DFT results

Formula & Space group & Method & Average volume per atom [Å3/atom] \\
\hline
TiAu$_3$ & No. 123 & PBEsol & 17 \\
Sr$_2$TlInCl$_6$ & No. 146 & MACE-MPA-0 (machine-learned potential) & 35 \\
SrSbO$_2$Cl & No. 63 & r2SCAN & 19 \\
Al$_3$BP$_4$ & No. 160 & HSE06 & 18 \\